{"formula": "cubic palladium diselenide", "case": "Na(Pd) defect, 1 of 8 replaced", "xc": "HSE06 hybrid DFT", "substitutional energy [eV]": -0.9}
{"formula": "Pt2Hf3Se10", "sg": "C2/m", "case": "I(Se) defect (site 5 of 5), 3.33% I doping", "xc": "r2SCAN+D3(BJ)", "a [angstrom]": 13.89, "b [angstrom]": 3.737, "length of lattice vector c [angstrom]": 14.10, "average bond length at the dopant site (3 nearest neighbors) [angstrom]": 2.901, "volumetric strain based on volume per atom [%]": 0.702}
{"formula": "AlMo", "sg": "P4/nmm", "xc": "PET-OMAD-S (machine-learned potential)", "heat of formation [eV per atom]": -0.2}
{"formula": "Ca5Al4", "sg": "C2/m", "case": "neutral Al vacancy (next to 1 Al), 36-atom cell, Al-rich", "xc": "GGA-PBEsol", "E_f [eV]": 0.7}
{"formula": "Ca2Ta25C27", "sg": "I4/mmm", "case": "middle pair", "xc": "GGA-PBEsol", "DOS within ~0.4 eV of E_F [states/eV per atom]": 0.297}
{"formula": "Ir6NiGa5", "sg": "Immm", "xc": "GGA-PBEsol", "remark": "without LO-TO splitting", "ω_max(Γ) [cm⁻¹]": 244}
{"formula": "Sn4HfS6Se4", "sg": "P3m1", "xc": "HISS+SOC", "calculated widest band gap in the vicinity of the Fermi level [eV]": 1.070, "calculated HOMO-LUMO gap [eV]": 1.070}
{"formula": "CuNiSr2As2", "sg": "P-6m2", "case": "neutral C(i) defect, calculated in a cell of 24 atoms", "xc": "GGA-PBEsol", "remark": "doubtful", "DOS within ~0.4 eV of E_F [states/eV per atom]": 0.359}
{"formula": "RhZr4Ge", "sg": "I422", "case": "Y(Zr) defect, 1 of 16 replaced", "xc": "r2SCAN meta-GGA", "DOS within ~0.4 eV of E_F [states/eV per atom]": 0.935}
{"formula": "Pt8Zn4Si3Ge", "sg": "Cm", "xc": "GGA-PBEsol", "heat of formation [eV per atom]": -0.6}
{"formula": "Pt3ScLa2Si4", "sg": "P-4m2", "xc": "r2SCAN meta-GGA", "a [angstrom]": 4.263, "length of lattice vector c [angstrom]": 10.58}
{"formula": "TlLa2NaSe2S2", "sg": "P2/m", "xc": "WC", "incompressibility [GPa]": 42}
{"formula": "CuNiCo4", "sg": "P3m1", "xc": "HSE06 hybrid DFT", "calculated electronic band gap [eV]": 0.0}
{"formula": "Ni3K2Se4(010) slab", "sg": "Fddd", "case": "7.8 Å thick film", "xc": "r2SCAN meta-GGA", "surface energy [J m-2]": 0.8}
{"formula": "Cu4MgP2", "sg": "P42/mnm", "xc": "HSEsol", "calculated electronic band gap [eV]": 0.0}
{"formula": "monoclinic arsenic telluride", "case": "Pb(Te) defect (site 3 of 3), 1 of 18 replaced", "xc": "HSE06 hybrid DFT", "remark": "doubtful: it includes the strain energy of another functional's geometry", "substitutional energy [eV]": 0.5}
{"formula": "In5AgNi2Pd2", "sg": "P3m1", "case": "neutral Va(In) defect (site 4 of 5), calculated in a cell of 30 atoms", "xc": "DFT-LDA", "DOS within ~0.4 eV of E_F [states/eV per atom]": 0.459}
{"formula": "Mg2RhAu", "sg": "P4/mmm", "case": "(110) surface, 6.9 Å film", "xc": "WC", "DOS within ~0.2 eV of E_F [states/eV per atom]": 0.417}
{"formula": "CuSbSnS4", "sg": "Imma", "case": "Pb(Sn) defect, 1 of 4 replaced", "xc": "r2SCAN meta-GGA", "a [angstrom]": 7.492, "b [angstrom]": 7.708, "length of lattice vector c [angstrom]": 10.68, "average bond length at the dopant site (6 nearest neighbors) [angstrom]": 2.849, "volumetric strain based on volume per atom [%]": 0.924}
{"formula": "Mg2InBi", "sg": "Pmmn", "case": "(100) surface, 8.0 Å film", "xc": "HSE06 hybrid DFT", "remark": "doubtful", "DOS within ~0.2 eV of E_F [states/eV per atom]": 0.352}
{"formula": "Sr8MgIn2", "sg": "Immm", "xc": "GGA-PBEsol", "average volume per atom [Å³ per atom]": 40}
{"formula": "Cd3Hg2Se5", "sg": "R3m", "case": "Cu substituting for Cd (site 3 of 3), 8.33% Cu", "xc": "OFR2", "remark": "doubtful: the moment doesn't fit the electron count, so bands are partly filled on this k-mesh", "calculated HOMO-LUMO gap [eV]": 0.000}
{"formula": "Al2GaInB2Sb6", "sg": "C2", "xc": "r2SCAN meta-GGA", "In–neighbour distance averaged over the 4 closest atoms [angstrom]": 2.748, "Ga–neighbour distance averaged over the 4 closest atoms [angstrom]": 2.622}
{"formula": "ReRb2I6(111) slab", "sg": "Fm-3m", "case": "13.0 Å thick film", "xc": "GGA-PBEsol", "remark": "not the ground state", "ionization energy [eV]": 5.3}